Computed values

Formula; Symmetry; Case; Method; Remark; Result
Rh(CH₂CHCH₂)₃ on H-precovered Rh(211) (11.2 H/nm²); -; lateral cell area: 1.78 nm²; rev-vdW-DF2; -; "minimum Rh-Rh bond length between adsorbate and surface 2.61 Å; minimum bond length from adsorbed-species carbon to surface rhodium 2.15 Å; minimum bond length from adsorbed-species hydrogen to surface rhodium 2.00 Å; longest Rh-C bond length in the adsorbate 2.18 Å; d_max(C-C) within the adsorbate 1.48 Å"
amorphous In-Zn oxide (In:Zn = 2:1); -; In atom (bonded to 5 O at 2.05 to 2.23 Å), defect-free, quenched sample 7; r²SCAN with semicore states; "such values missed their lab check, which had only other elements; a learned potential made the glass"; indium-115 quadrupolar coupling C_Q -170 MHz
hydrogen-free a-SiOC containing 9 at.% carbon (Si₄₂C₁₀O₆₄ cell); -; reaction Si-C + CH3OH → Si-OCH3 + H-C of one molecule with one Si-C bond, mean from a sample of 3 typical bonds; PBE0-D3(BJ) on r²SCAN+rVV10 geometries; "the same calculation in r2SCAN+rVV10 missed its lab check on reaction energies; the glass is a bond-switching model"; energy of reaction from the separated gas molecule and glass, negative when energetically favored 0.77 eV
amorphous Ga-Zn-O with Ga:Zn = 1:2; -; "Zn atom (bonded to 3 O; to 4 O without the defect; 3.92 Å from the defect) at interstitial H (charge -1; as a hydroxyl; nearest metals Zn at 2.4 Å, Zn at 2.4 Å, Zn at 2.7 Å, Zn at 2.9 Å and Ga at 3.3 Å)"; r2SCAN; "such values missed their lab check; a learned potential made the glass; metals trap two of the electrons, and in HSE06 such forms are almost never as stable as charge +1; includes a lasting rearrangement of the glass"; "nuclear quadrupole coupling constant C_Q of ⁶⁷Zn 33.8 MHz; EFG tensor asymmetry 0.18"
Al₃Ir; P6₃/mmc; isolated [21̄1̄0] wire in vacuum, 0.43 nm in diameter,, Al₃Ir per period, 4 atoms in total; PBEsol on rescaled r²SCAN geometries; run without spin, though it may be magnetic; N(EF) 0.760 states/(eV atom)
diamond cubic Si; Fd-3m; Ge on Si's site next to interstitial N, net spin 0 μB at charge +1 and 1 μB at charge 0; HISS; such values missed their lab check; spectral width of the emission at T = 0 K (h⁺ capture, initial q = 0) 0.15 eV
diamond (C); -; substitutional Nb dopant, charge -1, spin 1, about Td symmetry, nucleus: C with 4 C at 1.54 to 1.56 Å, 2.96 Å from the atom with the most spin, mean of 12 alike; HSE06; -; "A(¹³C) principal value (smallest in magnitude) 0.72 MHz; ¹³C hyperfine principal value A2 (intermediate in magnitude) 0.79 MHz; largest-magnitude principal value of the ¹³C hyperfine tensor 2.54 MHz; core polarisation term of the ¹³C isotropic HFCC 0.21 MHz"
fluorinated m-ZrO₂(1̄11) with 18.0 F/nm²; -; "ligand transfer F* + TiCl4 → Cl* + TiFCl3, which hands Cl to a top Zr atom (originally bonded to 5 F and 3 O; already with 1 Cl in place of as many F), A = 1.33 nm² per surface cell"; ωB97M-V//r²SCAN+rVV10; "not checked against measurements; the starting surface has a lower form; the surface is metastable, as it has a lower form"; energy of the most strongly bound state found relative to the separated reactants -1.16 eV
Cu; Fm3̄m; one bromine atom captured by a single vacancy; r²SCAN+rVV10 on rescaled r²SCAN geometries; "not checked against measurements; the small cell strains the interstitial, raising its energy"; "log10 of the vacancy concentration per host atom required to trap 50% of the Br at 100 °C -63.7; log10 of the vacancy concentration per host atom required to trap 50% of the Br at 400 °C -34.9; log10 of the vacancy concentration per host atom required to trap 50% of the Br at 800 °C -21.5"
ordered Hf₀.₅Zr₀.₅O₂; Pc; pair made of F substituting for O and Sr substituting for Hf, ordered alloy, ground-state structure in each charge state; r2SCAN; "unreliable, as a carrier is only weakly bound; not checked against measurements"; "lowest eigenvalue of the elastic dipole tensor in charge state -3, with the Fermi level at the VBM (positive for lattice expansion) 11.8 eV; middle eigenvalue of the elastic dipole tensor, charge state -3, EF at the valence band maximum (positive for lattice expansion) 18.3 eV; largest principal value of the elastic dipole tensor in charge state -3 with the Fermi level at the VBM (positive for lattice expansion) 36.4 eV"
CH₂CHCH₂-precovered (2.9 nm⁻²) Al/Ir-terminated IrAl(110) with AlH₃(N(CH₃)₃) adsorbed; -; lateral cell area: 1.02 nm²; optB88-vdW//rev-vdW-DF2; "the same calculation in rev-vdW-DF2 missed its lab check on clean surfaces; a bond is so stretched that an adsorbate may be little more than its pieces"; E_ads (negative if bound) -2.79 eV
one Nb atom on free-standing monolayer 1H-WS2 with O in place of one S of the upper face; -; where it lands from below; r²SCAN+rVV10; this method missed its lab check; out-of-plane position relative to the sheet centre plane -3.02 Å